formula & space group & theory & result \\
\hline
Nb-Ta-Mo compound Nb₄Ta₃Mo₂ & P-3m1 & DFT (r2SCAN) & cell volume per atom 17.4 Å3/atom \\
In₂Ga₄TeS₃Se₂ & Cm & MACE-MPA-0+D3(BJ) (machine-learned potential) & formation energy from the elements -0.51 eV/atom \\
Y2SH4 & R-3m & hybrid DFT (HSE06) & calculated E_gap 1.89 eV \\
Sr₃MgO (strontium magnesium oxide) & Pm-3m & DFT (PBEsol) & electronic density of states near the Fermi level (within about 0.4 eV) 0.705 states/eV per atom; ω_max(Γ) of the simulation cell 194.1 cm^-1 \\